With r²SCAN+rVV10, we obtain for BeIn6As4Se4 (space group #111) a volume of 26.9 Å³/atom.

Calculations on barium zirconium sulfide (Ba3ZrS5) (space group #123) with r²SCAN+rVV10 yield a shear modulus of 30 GPa and a Young's modulus of 77 GPa.

Calculations on ordered Na0.5Li0.5C6 (space group #71) (spin-orbit: if heavy) with linear response in r²SCAN yield an electron-phonon coupling λ of 0.41.

Calculations on MgCd3Sb8 (space group C222) with r²SCAN+rVV10 yield a shear modulus of 15 GPa and a Young's modulus of 40 GPa.

Calculations on HgZnTe2 (space group I-42d) (temperature: 300) with Boltzmann equation in the hybrid HSE06 yield a mean lattice thermal conductivity at 300 K by the Boltzmann equation in HSE06 of 1.63 W/(m K), a lattice thermal conductivity in its worst direction at 300 K by the Boltzmann equation in HSE06 of 1.59 W/(m K), a ratio of the best direction's lattice thermal conductivity to the worst's at 300 K by the Boltzmann equation in HSE06 of 1.06, a mean width of the phonons, as a share of their frequency, at 300 K by the Boltzmann equation in HSE06 of 3.10 % and a share of the lattice thermal conductivity that is tunnelling between modes at 300 K by the Boltzmann equation in HSE06 of 5.00 %.

Calculations on bismuth niobium telluride (Bi2Nb3Te5) (space group #160) with HSE06 yield a theoretical least direct gap of 1.14 eV.

With PBEsol+DMFT at 600 K with U = 4 eV and no U on the anions, paramagnetic, at long wavelengths, we obtain for manganese oxide (Mn2O3) (space group #148) (u: 4.0, double counting: following, bands: pbesol, kelvin: 600, wavelength: 633) a long-wave refractive index by DMFT of 2.64. When Mn2O3 (phase not stated) is measured, the refractive index is 2.35.

Calculations on tantalum vanadium carbide (Ta3V3C) (space group #227) with PBEsol, at 300 K with vibrations yield a volume at 300 K with vibrations by PBEsol of 14.04 Å³ per atom.

With strained cells' stresses (r²SCAN), we obtain for ScSbTe3 (space group #70) (temperature: 600, bands: hse06, carriers: holes, doping: 19) a longitudinal modulus, as AMSET was given it of 57 GPa.

With r²SCAN, we obtain for the (010) surface of Co7ZnB4 (space group Amm2) a surface energy of 2.63 J/m2.

With r²SCAN+U, we obtain for nickel hafnium oxide (NiHfO3) (space group #161) a shear modulus of 85 GPa and a Young's modulus of 223 GPa.

Calculations on Cd2Zn3InGa4As5S5 (space group #6) with r²SCAN yield a shear modulus of 34 GPa and a Young's modulus of 87 GPa.